Ga4N3As (Cm) by r²SCAN → length of lattice vector a 12.57 Å, lattice constant b 3.377 Å, lattice constant c 5.883 Å, calculated density 5.928 g cm⁻³, mean nearest-neighbour distance 2.023 Å, cell angle beta (conventional cell) 117.4 deg
As1 Ga7 P6 (Cm), Se_P center (site 1 of 6), sublattice concentration 1/12 by r²SCAN → ΔE_sub 0.9 eV
ordered Mg0.25Cd0.75S0.5Se0.5 (Amm2), neutral Se_S center (next to 4 Cd), 32-atom simulation cell by HSE → average outward breathing displacement of the defect's nearest neighbours 0.084 Å, maximum displacement of a host atom from its unrelaxed position 0.092 Å
Cu2HgSiS4 (Pmn21) by GGA-PBEsol → enthalpy of formation -0.4 eV/atom
Al1 Se2 Y3 (Immm) by HSE12s → computed electronic band gap 0.0 eV
cubic perovskite barium tin oxide by vdW-DF3-opt1 → bulk modulus K 148 GPa; vs lab value: bulk modulus 146 GPa (cubic, ceramic)
ordered CdSe0.75Te0.25 (Amm2), neutral V_Cd center (next to 4 Se), 32-atom simulation cell by DD-r2SCANH → computed maximum bandgap in the neighbourhood of the Fermi energy 1.451 eV, computed highest occupied to lowest unoccupied eigenvalue gap 0.000 eV, maximum local spin moment 0.081 μ_B
Ga2 Ru1 Sc6 (P-62m) by r²SCAN → enthalpy of formation -0.5 eV/atom
In5 Ti2, thin film exposing the (100) face, thickness ~10 Å, Cd replacing the outermost In atoms by HSE → computed electronic band gap 0.0 eV
aluminum nitride (Fm-3m), Fe_Al center, sublattice concentration 1/16 by GGA-PBEsol (remark: doubtful) → ΔE_sub 3.5 eV
Fe2 Ge2 Th1 (I4/mmm), In_Ge center, sublattice concentration 1/10 by r²SCAN → density of states N(E) averaged over approximately EF ± 0.4 eV 0.726 states/eV per atom
Au2 Ca1 Mg2 (I4/mmm), Cd_Mg center, sublattice concentration 1/10 by r²SCAN → length of lattice vector a 4.234 Å, lattice constant c 12.43 Å, average nearest-neighbor distance at the 8-coordinate dopant site 2.887 Å, atomic volume change ΔΩ/Ω0 0.220 %
D03 Fe3Ga, Zn_Ga center, sublattice concentration 1/8 by r²SCAN → ΔE_sub 0.4 eV
Al2 Ni2 Pt1 Ru1 (P4mm), (110) surface, 3.9 Å thick by r2SCAN+rVV10 → E_surf 2.2 J/m^2
Co5 Mn1 Ti4 (P4/mmm), (110) surface, 8.3 Å thick by r²SCAN (remark: doubtful) → net magnetization 0.6 μB/atom
MoGaO3 (C2/c), (110) surface, 13.4 Å film by r²SCAN (remark: not the ground state) → conduction band minimum below the vacuum level 3.7 eV
Ag1 Al1 Cu1 Ti1 (P4mm) by DFT-LDA → computed electronic band gap 0.0 eV
Ti5In4Al (P4/mmm), (101) surface, 11.6 Å film by HSEsol (remark: doubtful: it includes the strain energy of another functional's geometry) → E_surf 1.9 J/m^2
C3 Ca3 Se1 (P-6m2), (11-20) surface, 10.1 Å thick by GGA-PBEsol → computed direct gap Eg,dir 0.626 eV
Hf1 Mo6 Ta5 (Immm), neutral Hf_Ta center (site 1 of 3), 24-atom simulation cell by HSE → density of states N(E) averaged over approximately EF ± 0.4 eV 0.855 states/eV per atom
A15 V3Co, Rh_Co center, sublattice concentration 1/8 by AM05 → density of states N(E) averaged over approximately EF ± 0.4 eV 1.063 states/eV per atom
Al6 Mo1 Zr1 (P4/mmm), neutral V_Mo center, 32-atom cell, chemical potentials of the pure elements by r2SCAN+D3(BJ) → energy of formation 1.8 eV
Hf1 Mo1 Sb4 (Cm), neutral V_Sb center (next to 1 Hf, 2 Mo and 3 Sb), 48-atom cell, chemical potentials of the pure elements by optB88-vdW (remark: doubtful: it includes the strain energy of another functional's geometry) → energy of formation 1.4 eV
ordered Ga0.75Al0.25Sb (I222), Mg_Ga center (site 2 of 2), sublattice concentration 1/9 by GGA-PBEsol → density of states N(E) averaged over approximately EF ± 0.4 eV 0.385 states/eV per atom
MgPt2Al (I4/mmm), (100) surface, 10.2 Å film by HSE (remark: doubtful: it includes the strain energy of another functional's geometry) → E_surf 1.5 J/m^2
TiVO4 (I41md) by WC → net magnetization 0.2 μB/atom
Pd1 Rh2 (P-3m1), (0001) surface, 19.8 Å thick by WC (remark: doubtful: it includes the strain energy of another functional's geometry) → E_surf 2.6 J/m^2
Al6 As3 P2 Sb1 (Pm), Si_P center (site 2 of 2), sublattice concentration 1/8 by r²SCAN → length of lattice vector a 5.735 Å, lattice constant b 4.007 Å, lattice constant c 12.09 Å, average nearest-neighbor distance at the 4-coordinate dopant site 2.419 Å, atomic volume change ΔΩ/Ω0 0.497 %
Au2 Cu16 Pt3 Zn3 (P1), middle pair by GGA-PBEsol (remark: doubtful: the reference from which the result counts may be unsound) → pair association energy (negative favors association) -0.096 eV
Co1 O2 Se2 Sr2 Zn1 (Cm), neutral O_i center, 32-atom simulation cell by HSE → computed maximum bandgap in the neighbourhood of the Fermi energy 2.878 eV, computed highest occupied to lowest unoccupied eigenvalue gap 2.878 eV, total spin magnetic moment of the cell 0.000 μ_B, maximum local spin moment 2.442 μ_B
terbium dodecaboride (Fm-3m) by GGA-PBEsol (remark: doubtful: differences from other cells or methods may come from unequal k-meshes, smearings or other settings) → spin polarization P close to the Fermi level -81.76 %
B1 Ni2 Pd1 (Cmcm), Ga_B center, sublattice concentration 1/6 by r²SCAN → ΔE_sub 0.7 eV